{"compound": "zirconium diboride (ZrB2)", "space_group": "P6/mmm", "system": "Be_i diffusion", "method": "r²SCAN", "Q_B(Be, TS) from Bader charge analysis [e]": 1.23, "Be magnetic moment at the saddle point [Bohr magnetons]": 0, "relaxation volume at the saddle point [Å^3]": 9.7, "minimum Be-B distance at the transition state [Å]": 1.78, "minimum Be-Zr distance at the transition state [Å]": 2.03}
{"compound": "wurtzite gallium(III) nitride", "system": "Be–O complex (Be_Ga–O_N), charge 0, atom: Be with 3 N at 1.73 Å, part of the defect", "method": "r²SCAN", "ground-state Bader charge of Be [e]": 1.71}